First-principles data

MgZnO2 (P-4m2), +1% biaxial strain in the (001) plane | LDA | lowest optical phonon at the zone centre (negative if imaginary): 188.8 cm⁻¹